USbAs (space group P4/nmm) was studied in GGA-PBEsol, where its density of states within about 0.4 eV of the Fermi level equals 2.044 states/eV per atom, its spin polarisation near the Fermi level equals 69.47 % and its largest spin moment on one atom equals 1.423 μB.
A neutral Te-on-Hg antisite in Hg2STe (space group I-42d) (32-atom cell) was studied in GGA-PBEsol, where its mean outward shift of the defect site's first shell of neighbours equals -0.004 Å and its largest shift of a host atom equals 0.422 Å.
The (10-10) face of Rb2NaP (space group P63/mmc) (9.1 Å thick film) was studied in GGA-PBEsol, where its electron affinity equals 2.21 eV.
Within r²SCAN, the V_N^× defect in GaAlNSb (space group Cc) (vs. pure elements, 40 atoms/cell) is found to have a formation energy of 2.20 eV.
The (101) face of ordered Ba2As0.5P0.5 (space group P4/mmm) (8.8 Å thick film) was studied in MACE-MPA-0 (machine-learned potential), where its surface energy equals 0.20 J/m².
Within GGA-PBEsol, Co2FeGe (space group Pm-3m) is found to have a volume of 11.3 Å³ per atom.
Within HSE06, In3NSb2 (space group I-4m2) (remark: doubtful: it includes the strain energy of another functional's geometry) is found to have a formation energy of 0.19 eV per atom.
Within LDA, a (10-10) film of Mg6MnGa2 (about 14 Å thick (on the ordered crystal's own axes)) (remark: not the ground state) is found to have a magnetic moment of 0.38 μB per atom.
Within WC, the V_Cl^× defect in a sheet of CoFCl (periodic cell with 36 atoms) is found to have a calculated gap between filled and empty levels of 0.155 eV.
The (110) face of MgSc4Al5 (space group P4/mmm) (8.9 Å thick film) was studied in r²SCAN, where its mean distance to the nearest neighbour equals 2.903 Å, its distance between the film's outermost nuclei equals 8.086 Å and its shortest distance between two atoms equals 2.793 Å.
A neutral Cu-on-Se antisite (next to 1 Cu and 3 Ti) in CuTi4InSe8 (space group I-4m2) (28-atom cell) was studied in r²SCAN, where its mean outward shift of the defect site's first shell of neighbours equals -0.020 Å and its largest shift of a host atom equals 0.354 Å.
The (0001) surface of Mn2PtNi9 (space group P-3m1) (6.1 Å film) was studied in r²SCAN, where its magnetic moment equals 1.27 μB per atom.
Within r²SCAN, In3Ga2AlN6 (space group R3) is found to have a calculated widest gap near the Fermi level of 0.947 eV and a calculated gap between filled and empty levels of 0.947 eV.
Within GGA-PBEsol, Hf substituting for Ca in Sr5Ca2 (space group C2/m) (1 in 8) is found to have a substitution energy of 2.68 eV.
Within LDA, the (100) surface of CaTl2Br4 (space group C2/m) (6.1 Å film) is found to have an electron affinity of 3.21 eV.
Within rev-vdW-DF2, the (110) face of WIr5Al4 (space group P4/mmm) (4.1 Å thick film) (remark: doubtful: it includes the strain energy of another functional's geometry) is found to have a surface energy of 2.66 J/m².
The (110) face of La2Ti2O7 (space group C2/m) (17.3 Å thick film) was studied in MACE-MPA-0 (machine-learned potential), where its surface energy equals 0.79 J/m².
Within HSE03, the Si_Ga defect (site 3 of 4) in Ga4AlN2P3 (space group R3m) (1 in every 12 substituted) is found to have a density of states within about 0.4 eV of the Fermi level of 0.097 states/eV per atom.
Within HISS, the Br_P defect in Y6SbP2Se3 (space group P-1) (1 in every 6 substituted) is found to have a density of states within about 0.4 eV of the Fermi level of 0.286 states/eV per atom.
Mg substituting for Ti in Ti4Ir7Si6 (space group Im-3m) (1 in 8) was studied in r2SCAN+D3(BJ)-ATM, where its density of states within about 0.4 eV of the Fermi level equals 0.296 states/eV per atom.
Within r²SCAN, the Ge_i^× defect in Sc3Ge4 (space group Cmcm) (periodic cell with 42 atoms) is found to have a density of states within about 0.4 eV of the Fermi level of 0.340 states/eV per atom.
The V_Te^× defect (3-fold site) in ordered Sb2S0.5Se1.5Te (space group Cm) (periodic cell with 30 atoms) was studied in LDA (remark: doubtful: the cells may differ in a second way, such as a distortion that only some of them made, so their differences needn't come from the stated change), where its calculated widest gap near the Fermi level equals 0.396 eV and its calculated gap between filled and empty levels equals 0.396 eV.
The Sb_S defect (site 3 of 5) in Zn7S5Te2 (space group P1) (1 in every 10 substituted) was studied in r²SCAN, where its lattice constant a equals 3.943 Å, its lattice constant b equals 8.981 Å, its lattice constant c equals 9.815 Å, its mean distance from the doped site to its 4 nearest neighbours equals 2.542 Å and its change in volume per atom equals 2.614 %.
The (001) face of TiBi4 (space group C2/c) (9.0 Å thick film) was studied in HISS (remark: doubtful: it includes the strain energy of another functional's geometry), where its surface energy equals 0.44 J/m².
Within GGA-PBEsol, the (11-20) face of LiCl (space group P63/mmc) (10.6 Å thick film) is found to have an ionization energy of 7.83 eV.
Within r2SCAN-L, the Ga_B defect (site 1 of 3) in NbVMo2B4 (space group Amm2) (1 in every 12 substituted) (remark: doubtful: it includes the strain energy of another functional's geometry) is found to have a substitution energy of 2.85 eV.
Pb2Ca2SbBiS (space group I4mm) was studied in rSCAN, where its formation energy equals -0.76 eV per atom.
The (11-20) face of SrPdGa2 (space group R-3m) (10.8 Å thick film) was studied in HLE17, where its work function equals 4.00 eV.
The Ga_Zn defect in Cu2ZnSiSTe3 (space group Cm) (1 in every 4 substituted) was studied in r²SCAN, where its lattice constant a equals 8.287 Å, its lattice constant b equals 8.262 Å, its lattice constant c equals 6.999 Å, its mean distance from the doped site to its 4 nearest neighbours equals 2.694 Å and its change in volume per atom equals 1.100 %.
Within MACE-MPA-0 (machine-learned potential), InFeTa2O8 (space group Cm) is found to have a bulk modulus of 159 GPa.
The V_Hf^× defect (6-fold site) in Hf10PtSb5 (space group C2) (vs. pure elements, 32 atoms/cell) was studied in PET-OMat-S (machine-learned potential), where its formation energy equals 1.32 eV.
Within BEEF-vdW, TiPdIn (space group P63/mmc) is found to have a density of states within about 0.4 eV of the Fermi level of 0.803 states/eV per atom.